DFT results

| Compound | Symmetry | Theory | Volume [Å³ per atom] |
|---|---|---|---|
| CuTi3S6 | P-31m | r²SCAN | 18 |